DFT results

HfSnO2 (P321, #150) was studied in LAK, where its density of states within about 0.4 eV of the Fermi level equals 0.395 states/eV per atom. Within LAK, thorium brannerite (ThTi2O6) (uniaxial ε_[001] = +3%, ε_⊥ = 0) is found to have a hole mass (harmonic mean over directions) of 1.471 m_e. Within GGA-PBEsol, IrNiSi2 (Pmm2, #25) ((001) plane strained biaxially by +2%) is found to have a volume of 12.8 Å³/atom. Within MACE-MPA-0+D3(BJ) (machine-learned potential), ScPb2NbO6 (Pmm2) (+0.5% uniaxial strain along [010]) is found to have a volume of 14.1 Å³/atom.